DFT results

ThPt2Si2 in P4/nmm, No. 129, (100)-oriented surface, 4.3 Å film by DFT-LDA → electron work function 4.53 eV
Sc2AlInGa2N6 in C2, No. 5 by DFT-LDA → volume per atom 10.1 Å³/atom
ScAlO3 perovskite in Pnma, (001) surface, 9.9 Å film by r2SCAN meta-GGA → calculated bandgap energy 4.04 eV
Al2GaP2As in P3m1, (11-20) surface, 3.9 Å film by r2SCAN meta-GGA (remark: doubtful: it includes the strain energy of another functional's geometry) → surface energy γ 0.72 J/m2
Y2GeSiO7 in Cm, neutral Si-on-Ge antisite, 55-atom cell by PBE0 → calculated largest energy gap near the Fermi level 7.082 eV, calculated energy of the lowest unoccupied state relative to the highest occupied state 7.082 eV
SbAs3 in R-3m, No. 166 by r2SCAN meta-GGA (remark: doubtful) → density of states within about 0.4 eV of the Fermi energy 0.147 states/eV per atom
Ba2IrO4 in I4/mmm, No. 139, (001)-oriented surface, 6.5 Å film by DFT-LDA → surface energy γ 0.59 J/m2
Sr2VReO6 in Fm-3m, No. 225 by DFT (PBEsol) → lattice constant a 7.748 Å